triclinic CuWO4 (P-1), (110) surface, 10.3 Å film
functional: LDA
remark: not the ground state; doubtful
vacuum work function: 6.70 eV

Ag2 Al1 Cu4 (11-20) (R3m, #160), 4.1 Å film
functional: GGA-PBEsol
vacuum work function: 4.52 eV

Ca1 I1 Te1 Tl1 (R3m, #160), 2D sheet, 3 layers
functional: rVV10
remark: doubtful
vacuum work function: 5.98 eV

CoCuSnBi (P3m1), (11-20) surface, 8.1 Å film
functional: BEEF-vdW
vacuum work function: 4.56 eV

Cu1 In2 Pd3 (110) (P4/mmm, #123), 9.2 Å film
functional: BEEF-vdW
vacuum work function: 4.74 eV

Zr6NO2 (Pnnm), (001) surface, 4.9 Å film
functional: GGA-PBEsol
vacuum work function: 3.15 eV

Co1 Ge1 Ni1, (10-10) surface slab, about 11 Å thick (on the ordered crystal's own axes), with Pt for the outermost Co
functional: HSE06
remark: doubtful
vacuum work function: 4.86 eV

Co4 Ni1 (110) (I4/m, #87), 11.6 Å film
functional: MS0
vacuum work function: 4.20 eV

BaAuZn2Si (I4mm), (100) surface, 6.6 Å film
functional: GGA-PBEsol
vacuum work function: 3.51 eV

Ag3 Cu2 (11-20) (R-3m, #166), 11.1 Å film
functional: LDA
vacuum work function: 4.42 eV

Ag1 W6 (001) (C2/m, #12), 10.5 Å film
functional: optB88-vdW
vacuum work function: 3.76 eV

Ir1 Si1 Sr1 (001) (P2_13, #198), 12.9 Å film
functional: LDA
vacuum work function: 2.47 eV